We ran rigid-ion Morse (force field) on the (0001) surface of geikielite (MgTiO3) (R-3) (4.6 Å film) (remark: doubtful) and found that its specific surface energy is 1.05 J/m^2.

When FePd (10-10) (P6_3/mmc) (4.6 Å film) is calculated with SevenNet-0 (machine-learned potential), the specific surface energy is 1.40 J/m^2.